Calculated properties

crystal & space group & functional & remark & highest optical phonon frequency at Γ [cm^-1] \\
\hline
YCrF6 & Fm-3m & r2SCAN+U & has imaginary modes; without LO-TO splitting & 650 \\
NiMnTeS & R3m & r2SCAN+rVV10 & without LO-TO splitting & 336 \\